Simulation summary

Q: What does MACE-MPA-0 (machine-learned potential) give for LaAl$_{2}$B (P6$_{2}$22)?
A: The heat of formation is -0.2 eV/atom.

Q: What does DFT (PBEsol) give for Sr2Hg4CdTl (R-3m)?
A: The mass density is 10.40 g/cm^3, the mean distance to the closest neighbouring atom is 3.175 angstrom, the cell parameter a is 5.258 angstrom, the lattice parameter c is 25.88 angstrom and the ⟨d$_{NN}$⟩ (Tl site, 14-fold coordination) is 3.457 angstrom.